Computed values

With PBEsol (partly with r2SCAN force constants) + T-matrix and Boltzmann transport, we obtain for Au on C's site in 3C-SiC (space group F-43m) (charge +3, no free-carrier scattering, 1e20 defects/cm³) (remark: the same calculation in r2SCAN missed its lab check on dopants that give free carriers; the defect's scattering is probably a little low; from a small supercell, whose images affect the defect strongly) a mode-averaged phonon-defect scattering rate at 2 THz with only the interatomic force constants (IFCs) perturbed of 0.25 ns⁻¹, a mode-averaged phonon-defect scattering rate at 3 THz with only the interatomic force constants (IFCs) perturbed of 1.6 ns⁻¹, a mode-averaged phonon-defect scattering rate at 4 THz with only the interatomic force constants (IFCs) perturbed of 12 ns⁻¹, a mode-averaged phonon-defect scattering rate at 6 THz with only the interatomic force constants (IFCs) perturbed of 90 ns⁻¹, a mode-averaged phonon-defect scattering rate at 8 THz with only the interatomic force constants (IFCs) perturbed of 120 ns⁻¹ and a mode-averaged phonon-defect scattering rate at 12 THz with only the interatomic force constants (IFCs) perturbed of 99 ns⁻¹.